First-principles data

- Cs2InAlBr4Cl2 in I4/mmm, (100) surface, 15.8 Å film: WC (remark: doubtful: the cells may differ in a second way, such as a distortion that only some of them made, so their differences needn't come from the stated change) EA 2.46 eV
- α-Ge, (001) face, H-terminated 10.0 Å slab: RPBE EA 3.97 eV
- orthorhombic InGa$_{2}$P$_{3}$ in No. 36, (110) face, 7.7 Å thick layer: WC EA 3.76 eV
- monoclinic TiGe$_{2}$O$_{6}$ in No. 5, (001) face, 17.6 Å thick layer: GGA-PBE EA 4.22 eV
- InBAlAs3 in Imm2, (100) surface, 3.8 Å film: GGA-PBEsol EA 3.93 eV
- zinc blende GaAs in No. 216, (110) face, 6.1 Å thick layer: HSE06@PBE EA 4.47 eV [observed: electron affinity 4.07 eV (single crystal, (110) face, photoelectric threshold minus gap)]
- InS in P63/mmc, sheet, 4 layers: PBE0@PBE EA 4.24 eV
- W$_{3}$Se$_{4}$S$_{2}$, two-dimensional (2D) nanosheet: optB88-vdW EA 3.71 eV
- trigonal Al$_{3}$Sb$_{2}$As in No. 156, (11-20) face, 4.3 Å thick layer: HSE06@PBE EA 3.41 eV
- monoclinic ZrO2 in P21/c, (001) surface, 5.3 Å film: HSEsol (remark: doubtful: the cells may differ in a second way, such as a distortion that only some of them made, so their differences needn't come from the stated change) EA 2.72 eV [observed: ZrO2 (phase not stated): electron affinity 2.5 eV]
- rhombohedral GaAl$_{3}$Sb$_{4}$ in No. 160, (11-20) face, 8.8 Å thick layer: GGA-PBE EA 4.03 eV
- trigonal MoSSe in No. 164, two-dimensional (2D) nanosheet, 2-layer-thick film: rVV10 EA 4.74 eV
- W$_{4}$SeS$_{7}$, two-dimensional (2D) nanosheet: GGA-PBE (remark: doubtful) EA 3.64 eV
- orthorhombic Ga$_{2}$AlSbAs$_{2}$ in No. 44, (100) face, 8.3 Å thick layer: HSE EA 3.80 eV
- orthorhombic GeSnSTe in No. 38, two-dimensional (2D) nanosheet, 2-layer-thick film: r2SCAN+rVV10 (remark: doubtful) EA 4.25 eV
- orthorhombic TiO$_{2}$ in No. 62, (010) face, 3.7 Å thick layer: LDA EA 4.63 eV [observed: TiO2 (rutile, P42/mnm): electron affinity 4 eV (single crystal, derived from Au barrier height, assuming effective mass 9 m0, Au Schottky barrier)]